{"formula": "Cs2PdTe2", "sg": "Immm", "xc": "DFT (PBEsol)", "formation energy [eV per atom]": -0.82}
{"formula": "Ir1 Pa3", "sg": "I-42m, #121", "xc": "DFT (r2SCAN)", "formation energy [eV per atom]": -0.45}
{"formula": "MgB2C2", "sg": "P-3m1", "xc": "DFT (r2SCAN)", "formation energy [eV per atom]": -0.02}
{"formula": "IrTaTe4", "sg": "P21/m", "xc": "r²SCAN+rVV10", "formation energy [eV per atom]": -0.41}
{"formula": "Bi1 K3 O4", "sg": "Pmn21, #31", "xc": "r²SCAN+rVV10", "formation energy [eV per atom]": -1.41}
{"formula": "Ga2 Na1", "sg": "P4/nmm, #129", "xc": "DFT (r2SCAN)", "formation energy [eV per atom]": -0.13}
{"formula": "F4 I1 Na1", "sg": "I4/mcm, #140", "xc": "DFT (r2SCAN)", "formation energy [eV per atom]": -1.96}
{"formula": "Ti2CO", "sg": "P63/mmc", "xc": "DFT (r2SCAN)", "formation energy [eV per atom]": -1.94}
{"formula": "Tl2PbHfS4", "sg": "C2/c", "xc": "r²SCAN+rVV10", "formation energy [eV per atom]": -1.06}
{"formula": "SnF4", "sg": "I4/mmm", "xc": "r²SCAN+rVV10", "formation energy [eV per atom]": -2.67, "experimental value": "formation enthalpy = -1188 kJ/mol (298.15 K)"}
{"formula": "Tl2WO4 (thallium tungstate)", "sg": "C2/m, #12", "xc": "DFT (r2SCAN)", "formation energy [eV per atom]": -1.75, "experimental value": "Tl2WO4 (phase not stated): formation enthalpy = -1159 kJ/mol, or -1.716 eV/atom (298 K)"}
{"formula": "Cd1 In1 Pt4 Y2", "sg": "P4/mmm, #123", "xc": "DFT (r2SCAN)", "formation energy [eV per atom]": -0.94}
{"formula": "Ge1 Ru1 Sc1", "sg": "P-62m, #189", "xc": "DFT (r2SCAN)", "formation energy [eV per atom]": -0.85}
{"formula": "Cl7 Hg2 Nb1", "sg": "Cm, #8", "xc": "r²SCAN+rVV10", "formation energy [eV per atom]": -1.20}
{"formula": "CoSb (cobalt monoantimonide)", "sg": "P6/mmm, #191", "xc": "DFT (r2SCAN)", "formation energy [eV per atom]": 0.13, "experimental value": "CoSb (hexagonal, P63/mmc): formation enthalpy = -41.8 kJ/mol (298 K)"}
{"formula": "Lu1 Tl1", "sg": "Pm-3m, #221", "xc": "DFT (r2SCAN)", "formation energy [eV per atom]": -0.31}
{"formula": "CuSeCl", "sg": "C2/m", "xc": "r²SCAN+rVV10", "formation energy [eV per atom]": -0.38}
{"formula": "Bi1 I2 La1 S2", "sg": "Pmm2, #25", "xc": "r²SCAN+D4", "formation energy [eV per atom]": -1.30}
{"formula": "Al2 O6 U1", "sg": "C2/m, #12", "xc": "DFT (r2SCAN)", "formation energy [eV per atom]": -3.25}
{"formula": "Au1 Lu2 N2", "sg": "I4/mmm, #139", "xc": "DFT (r2SCAN)", "formation energy [eV per atom]": -1.43}
{"formula": "Au1 Li1 Se1", "sg": "Cmcm, #63", "xc": "r²SCAN+rVV10", "formation energy [eV per atom]": -0.64}
{"formula": "Na2 O3 Sn2", "sg": "R32, #155", "xc": "hybrid DFT (HSE06)", "formation energy [eV per atom]": -1.37}
{"formula": "Al5 As1 O9", "sg": "Cmc21, #36", "xc": "r²SCAN+rVV10", "formation energy [eV per atom]": -2.99}
{"formula": "Cl2 Si1 Y2", "sg": "P63mc, #186", "xc": "r²SCAN+rVV10", "formation energy [eV per atom]": -1.87}